amorphous InGaZnO4 quenched at 3 K/ps, O atom (bonded to 1 In, 1 Ga and 1 Zn; 3.27 Å from the defect) at an O vacancy holding one H (charge +1; as H on metal; the missing O was bonded to 1 In, 1 Ga and 1 Zn; nearest metals Zn at 1.8 Å, In at 2.0 Å, Ga at 2.5 Å, Ga at 3.3 Å and In at 3.7 Å) / LAK on r2SCAN geometries (remark: such values missed their lab check; a learned potential made the glass) / ¹⁷O C_Q 5.04 MHz